Computed values

HSE06 gives K2SrPbGe2O7 (P3) a computed energy gap of 4.87 eV.

r2SCAN+D3(BJ)-ATM predicts that a neutral S-on-W antisite (next to 6 Se) in W3MoS2Se6 (Cm) (24-atom cell) (remark: doubtful) has a M$_{tot}$ per cell of 0.166 Bohr magnetons and a maximum atom-resolved spin moment of 0.067 Bohr magnetons.